Computed values

* Zr2WTi2C5 (space group R-3m), at 12 GPa: HSE12s calculated electronic band gap 0.00 eV
* Sr3Li2Zn2Sb4 (space group P-3m1): DFT-HSE06 calculated electronic band gap 0.00 eV
* Ba5Ga6 (space group P-6m2): DFT-HSE06 calculated electronic band gap 0.00 eV
* TlSeO2F (space group P2_1/m): DFT-HSE06 calculated electronic band gap 3.89 eV
* NbS2 (space group Pa-3): HSE06+D3(BJ) calculated electronic band gap 0.00 eV [observed: NbS2 (phase not stated): band gap = 0 eV (a metal, no gap)]
* La2CdPtO6 (space group R-3), uniaxial [1-100] strain of +2.4%, laterally clamped: GW (G₀W₀@r²SCAN) calculated electronic band gap 3.30 eV
* Cs2La2Bi2S (space group I4/mmm): SOGGA calculated electronic band gap 0.00 eV
* LaAu6Si2 (space group P4/mmm), under biaxial strain of +0.8% in the (001) plane: r²SCAN+rVV10 calculated electronic band gap 0.00 eV
* PtNiAl2 (space group P4/mmm): HSE03 calculated electronic band gap 0.00 eV
* Zr2S3 (space group C2/m), -2.25% uniaxial strain parallel to [100]: AM05 calculated electronic band gap 0.00 eV
* Zr2TiS2Se4 (space group P3m1), +2% biaxial strain in the (0001) plane, other dimensions held: HSE06+D3(BJ) calculated electronic band gap 0.81 eV
* SiTe (space group Cmc2_1): DFT (LDA) calculated electronic band gap 0.27 eV [observed: SiTe (amorphous): optical gap = 1.24 eV (mobility edge to mobility edge transition, pump-probe reflectivity)]
* KBiSSe (space group Cm): r²SCANh calculated electronic band gap 2.06 eV
* ScAl3N4 (space group R3m), under biaxial strain of -1.5% in the (11-20) plane: DFT-HSE06 calculated electronic band gap 4.18 eV
* IrCoCu2Al6 (space group P3m1), +6.75% shear strain between [0001] and [1-100]: DFT-HSE06 calculated electronic band gap 0.00 eV
* LiRuC2O6 (space group R-3): rMS-RPBEl calculated electronic band gap 0.50 eV
* ZrS2, freestanding sheet, lattice fixed to that of SnS2: MS2 calculated electronic band gap 1.48 eV
* PbZnTe2 (space group R3m), under biaxial strain of +1% in the (0001) plane: rVV10 calculated electronic band gap 0.64 eV
* Cr3Pd7 (space group C2/m), ferromagnetic (010) sheets with alternating magnetization: DFT-r2SCAN calculated electronic band gap 0.00 eV
* W4Te5S3 (space group Cm): DFT-HSE06 calculated electronic band gap 1.21 eV
* Ta4SnC2As (space group P-6m2), under biaxial strain of +1.6% in the (0001) plane: DFT-HSE06 calculated electronic band gap 0.00 eV
* Sn7Si5 (space group Pm): SCAN calculated electronic band gap 0.00 eV
* BaSr2Ca3O6 (space group C2): r²SCAN+rVV10 calculated electronic band gap 3.11 eV
* PdCuSn6 (space group R-3): DFT-r2SCAN calculated electronic band gap 0.00 eV